First-principles data

1. CaScPd₂ intermetallic in Fm3̄m, No. 225: PBE enthalpy of formation -0.7 eV atom⁻¹